compound  space group  functional  energy of formation [eV/atom]
AgRbSn2O3  R-3m  GGA-PBEsol  -0.98